Calculated properties

Q: What does vdW-DF3-opt1 give for lanthanum bromide (LaBr2) (space group R3m) (remark: doubtful: the average over energy may be far from the value at the Fermi level itself, and can even change the other way)?
A: The D(E) averaged from about 0.2 eV below to about 0.2 eV above EF is 1.464 states/eV per atom.

Q: What does LDA+SOC give for the Ag-Sn compound AgSn2 (space group R-3m)?
A: The D(E) averaged from about 0.2 eV below to about 0.2 eV above EF is 0.458 states/eV per atom.

Q: What does HSE06 give for the Zr-Hf-Ru compound ZrHf2Ru (space group P4mm) (on the lattice of ZrTa2Ru)?
A: The D(E) averaged from about 0.2 eV below to about 0.2 eV above EF is 0.716 states/eV per atom and the average electron speed at the Fermi level is 4.817 10⁵ m/s.

Task: estimate the PBEsol result for the Ta-Ru-Fe-Zn compound TaRuFeZn (space group F-43m).
Answer: D(E) averaged from about 0.2 eV below to about 0.2 eV above EF 0.962 states/eV per atom, average electron speed at the Fermi level 2.528 10⁵ m/s, spin polarization near the Fermi level -60.20 %, G_Hill 92.95 GPa, E_Hill 246.3 GPa and C11 317.1 GPa